* orthorhombic GeSe, Ni$_{\mathrm{i}}$ center: hybrid DFT (HSE06) (remark: a lower state may be missing; this method missed its lab check on levels) classical barrier to nonradiative capture (hole capture at charge 0) 0.13 eV